the reaction NH3* → NH2* + H* on Al/Ni-terminated NiAl(110) precovered with 6.4 NH per nm², 0.94 nm² cell | r2SCAN+rVV10//rev-vdW-DF2 (remark: not checked against measurements; the surface itself rearranges) | reaction energy (each species adsorbed separately) -0.54 eV
*CH3CH2I → *CH3CHI + *H on CO*-precovered Ru(0001), 9.8 CO* nm⁻², surface cell area 1.02 nm² | r2SCAN+rVV10//rev-vdW-DF2 (remark: not checked against measurements; an adsorbed state may be short-lived) | reaction energy (each species adsorbed separately) 0.78 eV
the reaction SiClN(CH3)2* → SiN(CH3)2* + Cl* on Co/Si-terminated CoSi2(110) | r2SCAN+rVV10//rev-vdW-DF2 (remark: not checked against measurements) | reaction energy (each species adsorbed separately) -0.46 eV
bare α-quartz SiO2(0001), closed by siloxane bridges, reaction Ta(NMe2)5 → Ta(NMe2)4* + NMe2* (dissociative adsorption), 1.44 nm² cell | rev-vdW-DF2//r2SCAN+rVV10 (remark: not checked against measurements; another bond may react more easily; may be largely strain) | reaction energy (from the separated reactants to the product) 2.62 eV
cyclo[CH(SiCl3)CHCHCHCH]* → cyclo[CH(SiCl2)CHCHCHCH]* + Cl* over Si-terminated HfSi(210) in the b < c < a axis setting | RPBE//rev-vdW-DF2 (remark: not checked against measurements) | reaction energy (each species adsorbed separately) -1.72 eV
amorphous La2O3 network, reaction La-O + H2O → La-OH + H-O of one molecule with one La-O bond, 2 typical bonds, averaged | rev-vdW-DF2 on r2SCAN+rVV10 geometries (remark: the same calculation in r2SCAN+rVV10 missed its lab check on reaction energies; a learned potential made the glass; the search is unsure in glasses with a metal; many such bonds gave no path; at some sites the attacked bond doesn't fully break; at some sites the search may have missed a lower form) | reaction energy (from the free gas and the empty glass, negative if favourable) -0.91 eV
amorphous Si2N2O with NH2, OH and NH surface densities of 1.7, 3.4 and 3.4 nm⁻², respectively, etch step (*NH)(*O)Si(OH)2 + H2O(g) → (*NH)Si(OH)3 + *OH (H2O breaking the Si-O back bond; once the site has reacted with 1 H2O), Si site with initial Si-O bond lengths of 1.62, 1.63 and 1.66 Å and Si-N of 1.71 Å, cleavage of the 1.66 Å bond, 1.18 nm² surface cell | rev-vdW-DF2//r2SCAN+rVV10 (remark: not checked against measurements; its edge-sharing tetrahedra may be unusually reactive; one patch of a glass that a learned potential made; one site of one small amorphous model; the surface is metastable, as it has a lower form) | reaction energy (from the separated reactants to the product) 0.17 eV
N transfer from adsorbed HfNI2 to the Hf/N-terminated HfN(100) surface to give HfI2* and N* | rev-vdW-DF2 (remark: this method puts whole depositions too far uphill) | reaction energy (each species adsorbed separately) 2.57 eV